Crystal	System	Functional	Remark	Result
OSG network (SiCOH) of composition Si₂₇C₁₈O₄₅H₅₄ with 1.5 silicon atoms per CH3 group	reaction Si-CH3 + H2S → Si-SH + CH4 of one molecule with one Si-CH3 bond, one bond selected for low E_product, r = 1.84 Å, θ(Si–C–X) = 110°/111°/111°, nearest neighbors of attacked Si: 3 O and 1 C, of leaving C: 3 H and 1 Si	r²SCAN+rVV10	this method missed its lab check on reaction energies; the glass is a bond-switching model	G(products) − G(reactants) at 25 °C with the by-product in the gas phase and each gas at 1 bar -0.59 eV; G(products) − G(reactants) at 400 °C with the by-product in the gas phase and each gas at 1 bar -0.52 eV; G(products) − G(reactants) at 900 °C with the by-product in the gas phase and each gas at 1 bar -0.40 eV
Si₂₈B₂₄N₅₄C₈H₁₀ model of amorphous SiBCN with 8 at.% hydrogen	reaction Si-C + H2O → Si-OH + H-C of one molecule with one Si-C bond, at one 1.97 Å bond picked for a low product, with the attacked Si bonded to 3 N and 1 C, and the leaving C to 4 Si at angles of 94°, 115° and 116° to the bond	r²SCAN+rVV10	this method missed its lab check on reaction energies; the glass is a bond-switching model; other bonds change too; this glass's gap and easiest reactions may be those of defects; the molecule splits at another bond first	ΔG_r (T = 25 °C, p_i = 1 bar for every gas) -0.98 eV; ΔG_r (T = 400 °C, p_i = 1 bar for every gas) -0.32 eV; ΔG_r (T = 900 °C, p_i = 1 bar for every gas) 0.53 eV
hydrogenated amorphous silicon, with 10% H (modelled as H12Si108)	reaction Si-H + H2O → Si-OH + H2 of one molecule with one Si-H bond, at one 1.49 Å bond picked as typical, with the attacked Si bonded to H at 1.49, H at 1.49, Si at 2.34 and Si at 2.36 Å, and the leaving H to 1 Si	r²SCAN+rVV10	this method missed its lab check on reaction energies; a learned potential made the glass; some cells of the glass have a lower form	G(products) − G(reactants) at 25 °C with the by-product in the gas phase and each gas at 1 bar -0.61 eV; G(products) − G(reactants) at 400 °C with the by-product in the gas phase and each gas at 1 bar -0.50 eV; G(products) − G(reactants) at 900 °C with the by-product in the gas phase and each gas at 1 bar -0.38 eV
a-Ta₂O₅	reaction Ta-O + NH3 → Ta-NH2 + H-O of one molecule with one Ta-O bond, scission of a representative 2.13 Å bond, with 6 O around the attacked tantalum and 3 Ta around the leaving oxygen, whose other bonds lie 98° and 147° from it	r²SCAN+rVV10	this method missed its lab check on reaction energies; a learned potential made the glass; other bonds change too; the search is unsure in glasses with a metal; the attacked bond doesn't fully break	ΔG_r (T = 25 °C, p_i = 1 bar for every gas) 1.69 eV; ΔG_r (T = 400 °C, p_i = 1 bar for every gas) 2.36 eV; ΔG_r (T = 900 °C, p_i = 1 bar for every gas) 3.22 eV
a-AlN	reaction Al-N + HF → Al-F + H-N of one molecule with one Al-N bond, one representative bond of length 1.86 Å between the attacked Al (bound to 4 N) and the departing N (bound to 4 Al, at 84°, 112° and 136° to the bond)	r²SCAN+rVV10	this method missed its lab check on reaction energies; a learned potential made the glass; other bonds change too; the search is unsure in glasses with a metal; the molecule falls apart with no barrier; the attacked bond doesn't fully break	ΔG_r (T = 25 °C, p_i = 1 bar for every gas) 0.49 eV; ΔG_r (T = 400 °C, p_i = 1 bar for every gas) 1.09 eV; ΔG_r (T = 900 °C, p_i = 1 bar for every gas) 1.86 eV
organosilicate glass (SiCOH) with one methyl group to each Si (modelled as Si22C22O33H66)	reaction Si-O + HF → Si-F + H-O of one molecule with one Si-O bond, at one 1.64 Å bond picked for a low transition state, with the attacked Si bonded to 2 O and 2 C, and the leaving O to 2 Si at an angle of 137° to the bond	r²SCAN+rVV10	this method missed its lab check on reaction energies; the glass is a bond-switching model	ΔG_r (T = 25 °C, p_i = 1 bar for every gas) 0.20 eV; ΔG_r (T = 400 °C, p_i = 1 bar for every gas) 0.75 eV; ΔG_r (T = 900 °C, p_i = 1 bar for every gas) 1.44 eV
OSG (SiCOH) with one methyl group per three Si atoms (modeled as Si₃₀C₁₀O₅₅H₃₀)	reaction Si-O + NH3 → Si-NH2 + H-O of one molecule with one Si-O bond, at one 1.63 Å bond in a bridge with Si–O–Si angle 151°, chosen for an energetically low product, nearest neighbours 3 O and 1 C for the attacked Si and 2 Si for the leaving O	r²SCAN+rVV10	this method missed its lab check on reaction energies; the glass is a bond-switching model	ΔG_r (T = 25 °C, p_i = 1 bar for every gas) 0.34 eV; ΔG_r (T = 400 °C, p_i = 1 bar for every gas) 0.95 eV; ΔG_r (T = 900 °C, p_i = 1 bar for every gas) 1.72 eV
hydrogenated amorphous silicon carbon nitride (SiCN:H) with 39 at.% H (model composition Si₃₆N₂₂C₂₈H₅₄)	reaction Si-N + HF → Si-F + H-N of one molecule with one Si-N bond, attack on Si (linked to 3 N, 1 C) with N leaving (linked to 1 H, 2 Si, at 118° and 128° to the breaking bond), for one representative linkage of 1.72 Å	r²SCAN+rVV10	this method missed its lab check on reaction energies; the glass is a bond-switching model	ΔG_r (T = 25 °C, p_i = 1 bar for every gas) 0.07 eV; ΔG_r (T = 400 °C, p_i = 1 bar for every gas) 0.63 eV; ΔG_r (T = 900 °C, p_i = 1 bar for every gas) 1.36 eV